Formula	Case	Method	Remark	Result
aqueous [Mn(C2O4)(H2O)4]	octahedral, sextet, ligand bound by 2 carboxyl O; ligand, in any protonation state: oxalate	ωB97M-V/SMD//B3LYP-D4 with no outer waters	-	IAO charge on Mn 1.45 e; intrinsic atomic orbital charge on the oxalate ligand -1.77 e; IAO charge per coordinated H2O (avg.) 0.08 e; IAO charge on the most positive H 0.433 e; spin density condensed to the manganese atom 4.79
aqueous species Mn(O2)(H2O)4⁺	distorted octahedral, quintet, ligand bound by 2 O; ligand, in any protonation state: peroxide	ωB97M-V/SMD//B3LYP-D4 with no outer waters	spin-contaminated	IAO charge on Mn 1.53 e; IAO charge on the O2 ligand -0.94 e; IAO charge per coordinated H2O (avg.) 0.10 e; IAO charge on the most positive H 0.445 e; spin density condensed to the manganese atom 4.26
[MnF(H2O)5]²⁺(aq)	octahedron, 2S+1 = 5	ωB97M-V/SMD//B3LYP-D4 with no outer waters	-	IAO charge on Mn 1.78 e; IAO partial charge on coordinated F -0.57 e; IAO charge per coordinated H2O (avg.) 0.16 e; IAO charge on the most positive H 0.462 e; spin density condensed to the manganese atom 3.82
[MnF4]²⁻ dianion in the aqueous phase	tetrahedral, sextet	ωB97M-V/SMD//B3LYP-D4 with no outer waters	-	IAO charge on Mn 1.45 e; mean IAO ligand charge ⟨q(F)⟩ -0.86 e; spin density condensed to the manganese atom 4.75
[Mn(C4H4O6)(H2O)3] species in an aqueous medium	octahedral, sextet, ligand bound by 1 alcohol OH and 2 carboxyl O, protonated at alcohol O and coordinated alcohol O; ligand, in any protonation state: L-tartrate	ωB97M-V/SMD//B3LYP-D4 with no outer waters	-	IAO charge on Mn 1.45 e; intrinsic atomic orbital charge on the L-tartrate ligand -1.70 e; IAO charge per coordinated H2O (avg.) 0.08 e; IAO charge on the most positive H 0.436 e; spin density condensed to the manganese atom 4.79
aqueous species Mn(NH3)2(OH)(H2O)2⁺	trigonal bipyramidal, sextet	ωB97M-V/SMD//B3LYP-D4 with no outer waters	-	IAO charge on Mn 1.41 e; average ammine ligand charge (IAO) 0.12 e; IAO charge per coordinated H2O (avg.) 0.07 e; OH ligand charge (IAO) -0.79 e; IAO charge on the most positive H 0.429 e; spin density condensed to the manganese atom 4.79
[MnF2(H2O)4] species in an aqueous medium	octahedral, spin multiplicity 6	ωB97M-V/SMD//B3LYP-D4 with no outer waters	-	IAO charge on Mn 1.45 e; mean IAO ligand charge ⟨q(F)⟩ -0.85 e; IAO charge per coordinated H2O (avg.) 0.06 e; IAO charge on the most positive H 0.426 e; spin density condensed to the manganese atom 4.79
[MnCl3(H2O)3] species in an aqueous medium	octahedron, 2S+1 = 5	ωB97M-V/SMD//B3LYP-D4 with no outer waters	-	IAO charge on Mn 1.48 e; mean IAO ligand charge ⟨q(Cl)⟩ -0.59 e; IAO charge per coordinated H2O (avg.) 0.09 e; IAO charge on the most positive H 0.439 e; spin density condensed to the manganese atom 4.02